First-principles data

| Compound | System | Theory | Remark | Result |
|---|---|---|---|---|
| amorphous GaZnO_x (Ga/Zn = 1/2) | Ga atom (bonded to 4 O; 2.67 Å from the defect) at interstitial H (charge -1; as H on metal; nearest metals Zn at 1.6 Å, Zn at 1.7 Å, Ga at 2.7 Å, Zn at 3.0 Å and Ga at 3.5 Å) | HSE06 on r2SCAN geometries | such values missed their lab check; a learned potential made the glass; usually not the lowest form at this charge; includes a lasting rearrangement of the glass | ⁷¹Ga quadrupole coupling constant (C_Q) 19.7 MHz |
| amorphous GaZnO_x (Ga/Zn = 2/1) | Ga atom (bonded to 4 O at 1.83 to 1.89 Å) (the 3rd highest in coupling of 3 such), defect-free, quenched sample 7 | r²SCAN | such values missed their lab check; a learned potential made the glass | ⁷¹Ga quadrupole coupling constant (C_Q) -9.9 MHz; EFG tensor asymmetry 0.85 |
| amorphous oxide with a metal composition of In:Ga:Zn = 3:2:1 | Ga atom (bonded to 4 O; 2.39 Å from the defect) at an O vacancy holding two H (charge +2; as one H on metal and a hydroxyl; the missing O was bonded to 2 In, 1 Ga and 1 Zn; nearest metals Zn at 1.8 Å, Ga at 1.9 Å, In at 2.8 Å, In at 2.8 Å and In at 3.2 Å) | r²SCAN | such values missed their lab check; a learned potential made the glass | ⁷¹Ga quadrupole coupling constant (C_Q) -7.8 MHz; EFG tensor asymmetry 0.51 |
| amorphous In-Ga-Zn oxide (In:Ga:Zn = 1:4:1) | Ga atom (bonded to 5 O; 3.53 Å from the defect) at an O vacancy holding one H (charge +1; as H on metal; the missing O was bonded to 1 In, 2 Ga and 1 Zn; nearest metals Ga at 1.8 Å, Zn at 2.1 Å, Ga at 2.3 Å, In at 2.4 Å and Ga at 3.5 Å) | HSE06 on r2SCAN geometries | such values missed their lab check; a learned potential made the glass | ⁷¹Ga quadrupole coupling constant (C_Q) 11.9 MHz |
| amorphous GaZnO_x (Ga/Zn = 5/1) | Ga atom (bonded to 5 O at 1.88 to 2.06 Å), defect-free, quenched sample 6 | r²SCAN | such values missed their lab check; a learned potential made the glass | ⁷¹Ga quadrupole coupling constant (C_Q) -5.3 MHz; EFG tensor asymmetry 0.79 |
| amorphous InGaO_x (In/Ga = 3/1) | Ga atom (bonded to 6 O at 1.92 to 2.05 Å), defect-free, quenched sample 6 | HSE06 on r2SCAN geometries | such values missed their lab check; a learned potential made the glass | ⁷¹Ga quadrupole coupling constant (C_Q) 12.5 MHz |
| amorphous oxide with a metal composition of In:Ga:Zn = 3:1:1 | Ga atom (bonded to 4 O; 3.63 Å from the defect) at interstitial H (charge +1; as a hydroxyl; nearest metals Zn at 2.4 Å, Zn at 2.4 Å, In at 2.7 Å, In at 2.9 Å and Ga at 3.0 Å) | LAK on r2SCAN geometries | such values missed their lab check; a learned potential made the glass | ⁷¹Ga quadrupole coupling constant (C_Q) 18.7 MHz |
| amorphous In-Ga oxide (In:Ga = 1:5) | Ga atom (with a share of the trapped electrons; neighbours O at 1.94, 1.95, 1.99 and 2.14 Å; nearest metal Ga at 2.44 Å; 1.71 Å from the defect) at an O vacancy with one H 3.0 Å away (charge -1; as H on metal; the missing O was bonded to 3 Ga; the metals nearest to the vacant site are Ga at 1.4 Å, Ga at 1.7 Å, Ga at 2.2 Å, Ga at 3.5 Å and Ga at 3.5 Å) | HSE06 on r2SCAN geometries | such values missed their lab check; a learned potential made the glass; metals trap two of the electrons, and in HSE06 such forms are almost never as stable as charge +1; includes a lasting rearrangement of the glass | ⁷¹Ga quadrupole coupling constant (C_Q) -23.7 MHz; EFG tensor asymmetry 0.82 |
| amorphous oxide with a metal composition of In:Ga:Zn = 2:3:1 | Ga atom (bonded to 4 O; 3.80 Å from the defect) at an O vacancy (charge 0; the missing O was bonded to 2 In and 2 Ga; nearest metals In at 1.9 Å, Ga at 1.9 Å, Ga at 2.4 Å, In at 2.4 Å and In at 3.6 Å) | HSE06 on r2SCAN geometries | such values missed their lab check; a learned potential made the glass | ⁷¹Ga quadrupole coupling constant (C_Q) -31.5 MHz |
| amorphous Ga2O3 | Ga atom (bonded to 6 O; 3.46 Å from the defect) at an O vacancy holding one H (charge -1; as H on metal; the missing O was bonded to 3 Ga; nearest metals Ga at 1.5 Å, Ga at 1.7 Å, Ga at 2.0 Å, Ga at 3.1 Å and Ga at 3.3 Å) | r²SCAN | such values missed their lab check; a learned potential made the glass; metals trap two of the electrons | ⁷¹Ga quadrupole coupling constant (C_Q) -12.9 MHz; EFG tensor asymmetry 0.85 |
| amorphous In-Ga-Zn oxide (In:Ga:Zn = 2:1:3) | Ga atom (bonded to 4 O; to 5 O without the defect; 2.41 Å from the defect) at an O vacancy (charge +2; the missing O was bonded to 1 In, 1 Ga and 2 Zn; nearest metals Zn at 2.1 Å, Zn at 2.3 Å, In at 2.4 Å, Ga at 2.4 Å and Zn at 3.3 Å) | HSE06 on r2SCAN geometries | such values missed their lab check; a learned potential made the glass | ⁷¹Ga quadrupole coupling constant (C_Q) -15.0 MHz |
| amorphous In-Ga oxide (In:Ga = 1:2) | Ga atom (bonded to 5 O; 2.51 Å from the defect) at interstitial H (charge +1; as a hydroxyl; nearest metals Ga at 2.5 Å, Ga at 2.7 Å, Ga at 2.7 Å, In at 2.7 Å and Ga at 3.3 Å) | r²SCAN | such values missed their lab check; a learned potential made the glass | ⁷¹Ga quadrupole coupling constant (C_Q) -11.5 MHz; EFG tensor asymmetry 0.42 |
| amorphous InGaZnO4 | Ga atom (bonded to 4 O; 3.91 Å from the defect) at an O vacancy holding one H (charge -1; as H on metal; the missing O was bonded to 1 In, 2 Ga and 1 Zn; nearest metals Zn at 1.9 Å, Ga at 1.9 Å, In at 2.5 Å, Ga at 2.9 Å and Ga at 3.1 Å) | HSE06 on r2SCAN geometries | such values missed their lab check; a learned potential made the glass; it may ionize in a larger cell; metals trap two of the electrons, and in HSE06 such forms are almost never as stable as charge +1; includes a lasting rearrangement of the glass | ⁷¹Ga quadrupole coupling constant (C_Q) 12.6 MHz |
| amorphous oxide with a metal composition of In:Ga:Zn = 1:3:2 | Ga atom (bonded to 5 O; 3.53 Å from the defect) at an O vacancy holding two H (charge +2; as one H on metal and a hydroxyl; the missing O was bonded to 1 Ga and 3 Zn; nearest metals Zn at 1.8 Å, Zn at 1.9 Å, Ga at 2.2 Å, Zn at 2.9 Å and Ga at 3.3 Å) | LAK on r2SCAN geometries | such values missed their lab check; a learned potential made the glass | ⁷¹Ga quadrupole coupling constant (C_Q) 15.8 MHz |
| amorphous InGaO_x (In/Ga = 2/1) | Ga atom (bonded to 6 O; 2.40 Å from the defect) at interstitial H (charge +1; as a hydroxyl; nearest metals Ga at 2.4 Å, Ga at 2.4 Å, Ga at 2.4 Å, In at 2.8 Å and In at 2.9 Å) | LAK on r2SCAN geometries | such values missed their lab check; a learned potential made the glass | ⁷¹Ga quadrupole coupling constant (C_Q) 11.7 MHz |
| amorphous GaZnO_x (Ga/Zn = 1/1) | Ga atom (with a share of the trapped electrons; neighbours O at 1.85, 1.96 and 2.06 Å; nearest metal Ga at 2.49 Å; 1.22 Å from the defect) at an O vacancy (charge 0; the missing O was bonded to 2 Ga and 2 Zn; nearest metals Ga at 1.2 Å, Ga at 1.6 Å, Zn at 2.4 Å, Zn at 2.4 Å and Zn at 3.4 Å) | LAK on r2SCAN geometries | such values missed their lab check; a learned potential made the glass; the sign means little, as η is near 1 | ⁷¹Ga quadrupole coupling constant (C_Q) 24.5 MHz; EFG tensor asymmetry 0.98 |